crystal, symmetry, system, functional, remark, result, lab value
LiMg4CrF12, P21212, -, r²SCAN, the magnetic order is undecided, largest atomic moment 2.40 μB; magnetisation 0.18 T; lead of parallel spins over the best other order 0.0 meV per magnetic atom, -
Mg6O5(O2), P-3m1, -, r²SCAN, -, shear modulus 109 GPa; Young's modulus 265 GPa, -
ZnAl2GeN4, I-42m, -, r²SCAN, -, volume 10.8 Å³/atom, -
Ca8Au3Si12, Amm2, -, r²SCAN, -, bulk modulus 68 GPa, -
PaNTe, P4/nmm, (001) surface, r²SCAN, -, ionization potential 5.51 eV, -
manganese dioxide, Pnnm, -, r²SCAN+U, -, density 4.70 g/cm³; energy above competing phases 22 meV/atom, MnO2 (phase not stated): density = 5.03 g/cm³ (synthetic)
Rb8H3O, R-3m, -, r²SCAN+rVV10, -, density 2.33 g/cm³; energy above competing phases 62 meV/atom; cohesive energy 1.77 eV/atom; states at Fermi level 0.29 per eV per atom, -
Hf2SnSiO8, I-42m, -, r²SCAN, -, bulk modulus 233 GPa, -
Gd2TiO5, Pnma, -, HSE, -, computed band gap 5.14 eV, -
Cs2Sr3Si4Te4O24, R-3, -, r²SCAN+rVV10, -, formation energy -2.25 eV/atom, -
distrontium cerate, Pbam, -, r²SCAN, -, magnetic moment 0.00 μB/atom, -
PbGe4O10, Pnnm, -, r²SCAN+rVV10, -, bulk modulus 224 GPa, -